Calculated properties

MACE-MPA-0 (machine-learned potential) gives rock-salt tin(II) telluride (-1% biaxial strain in the (001) plane) (remark: without LO-TO splitting) a highest zone-center phonon of 36 cm⁻¹. When unstrained SnTe (rock salt, Fm-3m) is measured, the zone-centre TO phonon is 3.2 meV (4 K).
SevenNet-0 (machine-learned potential) gives tetragonal Cu$_{2}$CdGeO$_{4}$ in I4mm a volume of 12.2 Å³ per atom.